First-principles data

ruthenium metal (P63/mmc), Cu_Ru + N_i defect complex, periodic simulation cell of 96 sites / PBEsol on rescaled r²SCAN geometries (remark: not checked against measurements) / Eb of the most stable configuration found (Eb > 0 for attraction): 0.297 eV